intermetallic Ta2Ru [P-3m1, trigonal], substitutional Pt on the Ru site (PtRu), sublattice concentration 1/12 by PET-OMat-S (machine-learned potential) → substitutional energy 0.14 eV
tantalum aluminum carbide (Ta3Al2C) [P4132, cubic], substitutional Si on the Al site (SiAl), sublattice concentration 1/8 by PET-OMAD-S (machine-learned potential) → substitutional energy -0.01 eV
hexagonal Mn3Ge, substitutional Sc on the Mn site (ScMn), sublattice concentration 1/18 by r²SCAN+rVV10 → substitutional energy -0.62 eV
zirconium tantalum niobium nitride (ZrTaNb4N6) [P3m1, trigonal], substitutional Sb on the Nb site (SbNb) (site 4 of 4), sublattice concentration 1/16 by PET-OMAD-S (machine-learned potential) → substitutional energy 5.70 eV